Computed values

## calcium selenate (CaSeO$_4$) (Cmcm)
r2SCAN shifted to the HSE06 gap results
refractive index n$_a$ at 589 nm: 1.71
index of refraction for b-polarized light (589 nm): 1.76
index of refraction for c-polarized light (589 nm): 1.70

## scandium titanium silicide (Sc$_2$Ti$_3$Si$_4$) (P2$_1$/c)
r²SCAN results
volume per atom: 16.4 Å3/atom

## CaIn$_2$ intermetallic (Imma)
r²SCAN results
R at λ = 450 nm: 66 %
R at λ = 550 nm: 61 %
R at λ = 633 nm: 60 %
R at λ = 650 nm: 59 %

## barium zinc gallium germanide (Ba$_2$Zn$_3$Ga$_4$Ge) (P-4m2)
r²SCAN results
lightness in the CIE L*a*b* color space: 79
redness (a*): 2
CIE 1976 b* coordinate: -1
C*$_{ab}$: 2

## zirconium titanium zinc nitride (ZrTiZnN) (Cmcm)
r²SCAN results
N(E$_F$): 0.50 per eV per atom

## ScPd3Sn2 (Cmmm)
r²SCAN results
scandium electric field gradient (V$_{zz}$): 0.98 ×10²¹ V/m²
η of the EFG at Sc: 0.33
magnitude of e²qQ/h at the Sc site: 5.23 MHz
maximum scandium nuclear quadrupole resonance (NQR) frequency: 1.11 MHz

## La$_2$RuAg intermetallic (Amm2)
r²SCAN results
mean La Bader volume: 24.5 Å3
mean Ru Bader volume: 27.5 Å3
mean Ag Bader volume: 28.9 Å3

## La3Pt3Al8 (C2/m)
r²SCAN results
lightness in the CIE L*a*b* color space: 79
redness (a*): 0.00
CIE 1976 b* coordinate: 1
C*$_{ab}$: 1